{"compound": "Al(SH)S", "space_group": "Pm", "method": "r2SCAN+rVV10", "hull distance [meV per atom]": 46, "atomisation energy per atom [eV/atom]": 3.87, "ρ_calc [g/cm3]": 1.98}